compound & symmetry & system & functional & result \\
\hline
Na-Pb compound NaPb & P4/mmm, #123 & (110) face, film thickness 11.9 Å & PBE+SOC & N(E) within ~0.2 eV of E$_F$ 0.453 states/eV per atom \\
Fe-Ni compound Fe$_3$Ni$_2$ & R$\bar{3}$m, #166 & (0001) face, film thickness 8.2 Å & DFT (LDA) & N(E) within ~0.2 eV of E$_F$ 1.445 states/eV per atom; degree of spin polarisation around E$_F$ -70.59 %; highest spin magnetic moment among all atomic sites 3.133 μB \\